{"compound": "Y6PAs5", "space_group": "C2/m", "system": "neutral As vacancy (site 1 of 3), supercell size: 36 atoms", "method": "r2SCAN+D3(BJ)-ATM", "electronic density of states near the Fermi level (within about 0.4 eV) [states/eV per atom]": 0.177}
{"compound": "Cu2CdSiS3Se", "space_group": "Cm", "system": "As-for-S substitution (site 1 of 2), 1-in-12 replacement", "method": "SOGGA11", "energy of substitution [eV]": 1.34}
{"compound": "Y4BiP3S4", "space_group": "I-42m", "method": "DFT (LDA)", "remark": "doubtful: it includes the strain energy of another functional's geometry", "formation energy from the elements [eV atom⁻¹]": -1.62}
{"compound": "TbCuSi", "space_group": "P63/mmc", "method": "DFT-PBEsol", "electronic density of states near the Fermi level (within about 0.4 eV) [states/eV per atom]": 2.311, "electron spin polarization in an energy window around EF [%]": -79.55, "highest spin magnetic moment among all atomic sites [μB]": 5.934, "experiment": "ordered moment 8.7 μB (Ni2In type, for Tb)"}
{"compound": "MgB4 (magnesium tetraboride)", "space_group": "Pnma", "system": "Sn-for-B substitution (5-fold site), 1-in-32 replacement", "method": "DFT-r2SCAN", "unit-cell parameter a [Å]": 5.558, "cell parameter along the b axis [Å]": 4.521, "length of lattice vector c [Å]": 7.534, "average distance from the dopant site to its 5 nearest neighbors [Å]": 2.300, "relative change in mean atomic volume [%]": 6.526}
{"compound": "TaSi7C8", "space_group": "Cm", "system": "neutral Si on the C site (site 2 of 8), supercell size: 32 atoms", "method": "WC", "electronic density of states near the Fermi level (within about 0.4 eV) [states/eV per atom]": 0.118}
{"compound": "D019 Mg3Y", "system": "neutral Mg on the Y site, supercell size: 24 atoms", "method": "DFT-PBEsol", "electronic density of states near the Fermi level (within about 0.4 eV) [states/eV per atom]": 0.725}
{"compound": "CuAlTe2", "space_group": "I-42d", "system": "W substituting for Cu, 1 in 8", "method": "DFT-r2SCAN", "unit-cell parameter a [Å]": 6.067, "length of lattice vector c [Å]": 12.05, "average distance from the dopant site to its 4 nearest neighbors [Å]": 2.619, "relative change in mean atomic volume [%]": 1.193}